First-principles data

Q: What does PBE+D3(BJ) give for a sheet of BiSbSe₂Te (uniaxial Δa/a0 = +4% at fixed transverse dimensions, with a the shortest lattice vector)?
A: The E_strain is 8.459 meV/atom and the 2D uniaxial stress σ (positive in tension) is 2.309 N/m.

Task: estimate the LDA result for Sr₂BiTaO₆ [No. 38] ([001]–[100] shear strain: +1.5%).
Answer: E_strain 0.159 meV/atom and tangential stress 0.139 GPa

Task: estimate the PET-OMat-S (machine-learned potential) result for Sc₂AlN₃ [No. 71] (-0.5% (001) biaxial strain).
Answer: E_strain 0.804 meV/atom and mean in-plane normal stress in the tension-positive convention -2.432 GPa

Task: estimate the SevenNet-l3i5 (machine-learned potential) result for spinel CdIn2O4 [Fd-3m] (+1.6% biaxial strain in the (001) plane).
Answer: E_strain 3.184 meV/atom and mean in-plane normal stress in the tension-positive convention 2.179 GPa

Q: What does PBEsol give for HfZr₂TiO₈ [No. 6] (-1.5% (100) biaxial strain)?
A: The E_strain is 6.270 meV/atom and the mean in-plane normal stress in the tension-positive convention is -5.772 GPa.

Q: What does PET-MAD-S 1.6 (machine-learned potential) give for In₅AlP₂As₄ [No. 6] (-2.4% (001) biaxial strain)?
A: The E_strain is 12.53 meV/atom and the mean in-plane normal stress in the tension-positive convention is -3.250 GPa.

Q: What does PBEsol give for Sr₂TiSnO₆ [No. 225] (+2% (001) biaxial strain)?
A: The E_strain is 10.19 meV/atom and the mean in-plane normal stress in the tension-positive convention is 6.499 GPa.

Q: What does PBEsol give for A7 Sb (uniaxial strain ε = +0.5% along [112̄0])?
A: The E_strain is 0.087 meV/atom and the uniaxial stress (+ tensile, − compressive) is 0.294 GPa.

Q: What does SevenNet-l3i5 (machine-learned potential) give for Mg₅Zn₂O₇ [No. 139] (uniaxial strain ∥ [001]: +2.4%, transverse dimensions constant)?
A: The E_strain is 4.045 meV/atom and the uniaxial stress (+ tensile, − compressive) is 5.302 GPa.

Task: estimate the PET-OMAD-S (machine-learned potential) result for W₂MoO₉ [No. 65] ([010]–[100] shear strain: +2.25%).
Answer: E_strain 3.268 meV/atom and tangential stress 3.081 GPa

Task: estimate the CHGNet 0.3.0 (machine-learned potential) result for beta-CsCl (uniaxial strain ε = +0.5% along [111]).
Answer: E_strain 0.038 meV/atom and uniaxial stress (+ tensile, − compressive) 0.055 GPa

Q: What does PBEsol give for BaCd₂CSe [No. 156] (+1% (0001) biaxial strain)?
A: The E_strain is 1.354 meV/atom and the mean in-plane normal stress in the tension-positive convention is 0.980 GPa.

Task: estimate the PET-OMat-S (machine-learned potential) result for Cd₃ZnS₂Se₂ [No. 160] (-1.5% (112̄0) biaxial strain).
Answer: E_strain 3.130 meV/atom and mean in-plane normal stress in the tension-positive convention -1.276 GPa

Q: What does GFN1-xTB (tight binding) give for InGa5N6 [Cm] (-1.5% biaxial strain in the (001) plane)?
A: The E_strain is 3.123 meV/atom and the mean in-plane normal stress in the tension-positive convention is -2.495 GPa.

Q: What does PET-OMat-S (machine-learned potential) give for ordered AlP₀.₂₅As₀.₇₅ [No. 215] (uniaxial strain ε = -1% along [001])?
A: The E_strain is 0.479 meV/atom and the uniaxial stress (+ tensile, − compressive) is -0.695 GPa.

Task: estimate the optB88-vdW result for ordered In₀.₆Ga₀.₄As [No. 119] (-0.5% (100) biaxial strain).
Answer: E_strain 0.343 meV/atom and mean in-plane normal stress in the tension-positive convention -0.527 GPa